Calculated properties

hexagonal molybdenum ditelluride, nickel substituting for molybdenum | DD-RSH-CAM (remark: this charge state isn't settled) | closest nickel–tellurium distance, charge state +1 2.67 Å | magnitude of the Ni displacement from its lattice site for defect charge +1 0.05 Å | closest nickel–tellurium distance, charge state 0 2.68 Å | magnitude of the Ni displacement from its lattice site for defect charge 0 0.01 Å | closest nickel–tellurium distance, charge state -1 2.66 Å | magnitude of the Ni displacement from its lattice site for defect charge -1 0.06 Å